Computed values

compound  symmetry  case  theory  density of states N(E) averaged over approximately EF ± 0.4 eV [states/eV per atom]  total energy per atom referenced to zero strain [meV atom⁻¹]  average in-plane normal stress (+ tensile, − compressive) [GPa]
TiMo3CN3  P3m1, #156  -0.75% biaxial strain in the (11-20) plane  DFT (PBE)  0.453  2.576  -5.291